Within r2SCAN, Ir4PdPt3 (space group #139) is found to have a calculated energy gap of 0.00 eV.
Within r2SCAN, LaAuZnGa2 (space group #119) is found to have a DOS near EF (about ±0.2 eV) of 0.346 states/eV per atom, an intraband plasma frequency ωp (isotropic average) of 5.511 eV, a ħω_p,ab of 5.245 eV, a ħω_p,c of 6.008 eV, a direction-averaged ρλ of 14.12 10⁻¹⁶ Ω m² and a basal-plane resistivity scaling figure of merit (ρ0λ) of 15.69 10⁻¹⁶ Ω m².
VRhZn (space group #129) (under biaxial strain of -3% in the (001) plane) was studied in r2SCAN, where its relative change in the (001) interplanar spacing equals 4.367 %.
Within LDA, Li7O2Cl3 (space group I4/mmm) is found to have a ⟨ε∞⟩ of 3.171, a long-wavelength refractive index n∞ averaged over polarisation directions of 1.781 and a birefringence Δn (ne − no) of -0.004.
Within rMS-RPBEl, Y6LuScO2 (space group #225) is found to have a formation energy per atom of -1.04 eV atom⁻¹.
Within SevenNet-0 (machine-learned potential), KBC (space group #194) (remark: doubtful: it relaxed to a cell whose proportions differ from the given one's by over 8%) is found to have an isotropic shear modulus μ (Hill approximation) of 38.85 GPa, a Hill-averaged Young's modulus of 104.4 GPa, a C11 of 359.1 GPa, a C12 of 135.7 GPa, a C13 of 86.53 GPa and a C33 of 69.09 GPa.
Ba2MgO3 (space group #164) was studied in PBEsol, where its formation energy per atom equals -2.38 eV atom⁻¹.
ZrRh2 (space group #194) (using the NbRh2 cell parameters) was studied in PBEsol, where its resistivity ρ at 300 K equals 21.2 μΩ cm.
ScFe4Au (space group #216) was studied in r2SCAN, where its DOS near EF (about ±0.2 eV) equals 0.677 states/eV per atom, its electron spin polarization in an energy window around EF equals -68.19 % and its maximum spin magnetic moment on a single atom equals 2.686 Bohr magnetons.
Ga5AlN2P4 (space group #156) (under biaxial strain of -1.6% in the (11-20) plane) was studied in r2SCAN, where its relative change in the (11-20) interplanar spacing equals 1.161 %.
Within HSE06, Li2ScGaS4 (space group I-4) (remark: doubtful) is found to have a harmonic average of the effective mass of holes over crystal directions of 1.704 mₑ.
YScV2O8 (space group #82) (under biaxial strain of +1.5% in the (001) plane) was studied in PBEsol, where its atomic volume equals 11.1 Å³ per atom.
Within r2SCAN, MgV2S2O4 (space group #12) is found to have a highest Gamma-point phonon wavenumber of the calculated cell of 878.8 cm^-1 and an excess enthalpy over a mechanical mixture of C2/m MgV2O6 and C2/m MgV2S6 of 10.66 meV/atom.
Within r2SCAN, Ba4N2FI (space group R-3m) is found to have a conduction-band effective mass of 0.63 mₑ.
Within r2SCAN, MgY2ZrN4 (space group #121) is found to have an atomic volume of 16.3 Å³ per atom.
BaCaMgTe3 (space group #63) (under biaxial strain of -1.5% in the (100) plane) was studied in PET-OMat-S (machine-learned potential), where its strain energy per atom equals 2.010 meV/atom and its average in-plane stress (tensile positive) equals -0.624 GPa.
CaNbSbO6 (space group #8) was studied in MACE-MPA-0 (machine-learned potential), where its polycrystalline shear wave velocity equals 3.170 km/s and its ΘD (elastic) equals 430.9 K.
Ta6Te3S (space group #38) was studied in vdW-DF (remark: doubtful), where its DOS near EF (about ±0.2 eV) equals 0.590 states/eV per atom.
Within HSE06+D3, Cu2TeBr6 (space group #148) (+2.4% [1-100] uniaxial strain) is found to have a calculated energy gap of 2.42 eV.
Within PBEsol, CaYPd4Ga2 (space group #187) is found to have a C33 of 104.8 GPa, a C44 of 33.24 GPa, a Poisson's ratio (Hill) of 0.329, a longitudinal sound velocity vl (polycrystalline) of 4.163 km/s, a polycrystalline shear wave velocity of 2.104 km/s and a ΘD (elastic) of 265.7 K.
Within r2SCAN, MnFeAl2 (space group #123) (remark: doubtful: it relaxed to a cell whose proportions differ from the given one's by over 8%) is found to have a DOS near EF (about ±0.2 eV) of 0.666 states/eV per atom, an average band velocity magnitude at EF of 3.680 10⁵ m/s, an electron spin polarization in an energy window around EF of -54.42 %, a C11 of -11.39 GPa, a C12 of 226.0 GPa and a C13 of 67.31 GPa.
vulcanite CuTe (space group #59) was studied in LDA (remark: without LO-TO splitting), where its highest phonon wavenumber at q = 0 (without LO–TO splitting) equals 228 cm^-1.
Within r2SCAN, La2Pd3Ge (space group #166) (remark: without LO-TO splitting) is found to have a highest phonon wavenumber at q = 0 (without LO–TO splitting) of 200 cm^-1.
Within HISS, γ-Mg2GeO4 (+1.5% [001] uniaxial strain) is found to have a calculated energy gap of 6.55 eV. Experimentally, Mg2GeO4 (spinel, Fd-3m) has an optical gap of 5.1 eV (film, spectroscopic ellipsometry).